MACE-MPA-0 (machine-learned potential) run on InScY2N4 (110) surface [Pmm2], t_film = 8.4 Å finished: surface energy = 1.87 J/m2
HSE06 run on CdI2-type cobalt(II) bromide, two-dimensional crystal, 2 layers thick finished: largest local spin magnetic moment μ_spin = 2.651 Bohr magnetons
r²SCAN+D3(BJ) run on Zr2SOH2Br2 [Pm] finished: electron effective mass m* = 1.80 m_0
HSEsol run on SrAuCuGe2 [I-4m2] finished: computed band-gap energy = 0.00 eV